Calculated properties

crystal & system & functional & remark & result \\
\hline
oxygen vacancy in amorphous indium–zinc oxide (In:Zn atomic ratio 1:1) & 162-atom supercell, sample 5, E_F at the CBM, referenced to ½O2 & r2SCAN meta-GGA & a learned potential made the glass; not checked against measurements; corrected for the glass's own relaxation & formation energy at the most stable site (charge +2) 1.59 eV \\
oxygen vacancy point defect in non-crystalline Ga2O3 & 180-atom supercell, sample 3, E_F at the CBM, referenced to ½O2 & HSE06 hybrid DFT & a learned potential made the glass; not checked against measurements & formation energy at the most stable site (charge +2) 3.51 eV; formation energy at the most stable site (charge 0) 2.92 eV \\
H_i in a-In2O3 & 180-atom supercell, sample 3, E_F at the CBM, referenced to ½H2 & r2SCAN meta-GGA & a learned potential made the glass; not checked against measurements & formation energy at the most stable site (charge +1) -1.87 eV; formation energy at the most stable site (charge -1, counting only the hydride at -1) 1.27 eV \\
H_i defect in amorphous In-Ga oxide, cation ratio In:Ga = 1:5 & 180-atom supercell, sample 6, E_F at the CBM, referenced to ½H2 & DD-PBE0 & a learned potential made the glass; not checked against measurements & formation energy at the most stable site (charge +1) -0.27 eV; formation energy at the most stable site (charge -1, counting only the hydride at -1) 0.07 eV \\
H_i defect in amorphous In-Ga oxide, cation ratio In:Ga = 2:1 & 180-atom supercell, sample 2, E_F at the CBM, referenced to ½H2 & HSE06 (relaxed in HSE06) & a learned potential made the glass; not checked against measurements; includes a lasting rearrangement of the glass & formation energy at the most stable site (charge -1, as a hydroxyl beside two trapped electrons) 0.59 eV \\
hydrogen interstitial (H_i) in a-In-Ga-Zn-O with In:Ga:Zn = 1:2:1 & 171-atom supercell, sample 2, E_F at the CBM, referenced to ½H2 & HISS & a learned potential made the glass; not checked against measurements; includes a lasting rearrangement of the glass & formation energy at the most stable site (charge -1, as a hydroxyl beside two trapped electrons) -0.31 eV \\
oxygen vacancy in amorphous gallium–zinc oxide (Ga:Zn atomic ratio 5:1) & 174-atom supercell, sample 5, E_F at the CBM, referenced to ½O2 & r2SCAN meta-GGA & a learned potential made the glass; not checked against measurements & formation energy at the most stable site (charge +2) 3.12 eV; formation energy at the most stable site (charge 0) 2.71 eV \\
H_i defect in amorphous In-Zn oxide, cation ratio In:Zn = 1:5 & 150-atom supercell, sample 6, E_F at the CBM, referenced to ½H2 & HSE06 (relaxed in HSE06) & a learned potential made the glass; not checked against measurements & formation energy at the most stable site (charge +1) -1.01 eV; formation energy at the most stable site (charge -1, counting only the hydride at -1) 0.54 eV \\
oxygen vacancy in amorphous indium–gallium oxide (In:Ga atomic ratio 3:1) & mean over samples, Fermi level at the conduction band minimum, against ½O2 & DD-PBE0 & a learned potential made the glass; not checked against measurements & formation energy at the most stable site (charge +2) 1.93 eV; formation energy at the most stable site (charge 0) 2.31 eV \\
interstitial H in amorphous In-Ga-Zn oxide (In:Ga:Zn = 1:1:2) & 162-atom sample no. 2, Fermi level at the conduction band minimum, against ½H2 & HSE06 (relaxed in HSE06) & a learned potential made the glass; not checked against measurements & formation energy at the most stable site (charge +1) -0.73 eV; formation energy at the most stable site (charge -1, counting only the hydride at -1) 0.26 eV \\
oxygen vacancy in amorphous gallium–zinc oxide (Ga:Zn atomic ratio 1:5) & 150-atom supercell, sample 3, E_F at the CBM, referenced to ½O2 & HSE06 hybrid DFT & a learned potential made the glass; not checked against measurements & formation energy at the most stable site (charge +2) 2.97 eV; formation energy at the most stable site (charge 0) 2.47 eV \\
hydrogen interstitial (H_i) in a-In-Ga-Zn-O with In:Ga:Zn = 3:1:1 & 168-atom supercell, sample 3, E_F at the CBM, referenced to ½H2 & DD-PBE0 & a learned potential made the glass; not checked against measurements & formation energy at the most stable site (charge +1) -1.02 eV; formation energy at the most stable site (charge -1, counting only the hydride at -1) 0.85 eV \\
O-vacancy defect in low-density a-InGaZnO4 (5.53 g cm⁻³) & 168-atom supercell, sample 4, E_F at the CBM, referenced to ½O2 & HISS & a learned potential made the glass; not checked against measurements; corrected for the glass's own relaxation & formation energy at the most stable site (charge +2) 3.77 eV \\
an O vacancy in amorphous In-Zn oxide (In:Zn = 5:1) & 174-atom sample no. 5, Fermi level at the conduction band minimum, against ½O2 & HSE06 hybrid DFT & a learned potential made the glass; not checked against measurements; the neutral vacancy may ionise in a larger cell & formation energy at the most stable site (charge 0) 2.18 eV \\
interstitial H in amorphous In-Zn oxide (In:Zn = 1:2) & 156-atom sample no. 7, Fermi level at the conduction band minimum, against ½H2 & DD-PBE0 & a learned potential made the glass; not checked against measurements & formation energy at the most stable site (charge -1, counting only the hydride at -1) 0.50 eV \\
oxygen vacancy in amorphous indium–gallium–zinc oxide (In:Ga:Zn atomic ratio 2:1:1) & 171-atom supercell, sample 1, E_F at the CBM, referenced to ½O2 & HSE06 (relaxed in HSE06) & a learned potential made the glass; not checked against measurements & formation energy at the most stable site (charge 0) 2.45 eV \\
hydrogen interstitial (H_i) in a-In-Ga-Zn-O with In:Ga:Zn = 2:3:1 & 174-atom supercell, sample 3, E_F at the CBM, referenced to ½H2 & r2SCAN meta-GGA & a learned potential made the glass; not checked against measurements; the trap may ionise in a larger cell & formation energy at the most stable site (charge -1, as a hydroxyl beside two trapped electrons) 0.17 eV \\
oxygen vacancy in amorphous indium–gallium–zinc oxide (In:Ga:Zn atomic ratio 10:1:1) & 177-atom supercell, sample 4, E_F at the CBM, referenced to ½O2 & HSE06 hybrid DFT & a learned potential made the glass; not checked against measurements; the neutral vacancy may ionise in a larger cell & formation energy at the most stable site (charge 0) 2.35 eV \\
an O vacancy in amorphous In-Ga-Zn oxide (In:Ga:Zn = 1:4:1) & 174-atom sample no. 2, Fermi level at the conduction band minimum, against ½O2 & r2SCAN meta-GGA & a learned potential made the glass; not checked against measurements & formation energy at the most stable site (charge +2) 2.72 eV; formation energy at the most stable site (charge 0) 2.90 eV \\
oxygen vacancy in amorphous indium–gallium–zinc oxide (In:Ga:Zn atomic ratio 1:3:6) & mean over samples, Fermi level at the conduction band minimum, against ½O2 & DD-PBE0 & a learned potential made the glass; not checked against measurements & formation energy at the most stable site (charge +2) 3.56 eV; formation energy at the most stable site (charge 0) 2.59 eV \\
hydrogen interstitial (H_i) in a-In-Ga-Zn-O with In:Ga:Zn = 3:1:2 & 168-atom supercell, sample 2, E_F at the CBM, referenced to ½H2 & HISS & a learned potential made the glass; not checked against measurements & formation energy at the most stable site (charge +1) -1.03 eV; formation energy at the most stable site (charge -1, counting only the hydride at -1) 0.07 eV \\
oxygen vacancy in amorphous indium–gallium–zinc oxide (In:Ga:Zn atomic ratio 5:1:6) & 162-atom supercell, sample 1, E_F at the CBM, referenced to ½O2 & HSE06 (relaxed in HSE06) & a learned potential made the glass; not checked against measurements & formation energy at the most stable site (charge +2) 1.36 eV; formation energy at the most stable site (charge 0) 2.49 eV \\
interstitial H in amorphous Ga-Zn oxide (Ga:Zn = 1:1) & mean over samples, Fermi level at the conduction band minimum, against ½H2 & HISS & a learned potential made the glass; not checked against measurements & formation energy at the most stable site (charge +1) -0.14 eV; formation energy at the most stable site (charge -1, counting only the hydride at -1) -0.40 eV \\
H_i defect in amorphous In-Zn oxide, cation ratio In:Zn = 2:1 & 168-atom supercell, sample 1, E_F at the CBM, referenced to ½H2 & DD-PBE0 & a learned potential made the glass; not checked against measurements; includes a lasting rearrangement of the glass & formation energy at the most stable site (charge -1, as a hydroxyl beside two trapped electrons) -0.56 eV \\
hydrogen interstitial (H_i) in a-In-Ga-Zn-O with In:Ga:Zn = 5:1:3 & 168-atom supercell, sample 4, E_F at the CBM, referenced to ½H2 & DD-PBE0 & a learned potential made the glass; not checked against measurements & formation energy at the most stable site (charge +1) -1.01 eV; formation energy at the most stable site (charge -1, counting only the hydride at -1) 0.66 eV \\
H_i defect in amorphous Ga-Zn oxide, cation ratio Ga:Zn = 2:1 & 168-atom supercell, sample 8, E_F at the CBM, referenced to ½H2 & HSE06 (relaxed in HSE06) & a learned potential made the glass; not checked against measurements & formation energy at the most stable site (charge +1) -0.19 eV; formation energy at the most stable site (charge -1, counting only the hydride at -1) -0.05 eV \\
H_i defect in amorphous In-Ga oxide, cation ratio In:Ga = 1:2 & 180-atom supercell, sample 2, E_F at the CBM, referenced to ½H2 & r2SCAN meta-GGA & a learned potential made the glass; not checked against measurements & formation energy at the most stable site (charge +1) -0.86 eV; formation energy at the most stable site (charge -1, counting only the hydride at -1) 0.95 eV; formation energy at the most stable site (charge -1, as a hydroxyl beside two trapped electrons) 0.15 eV \\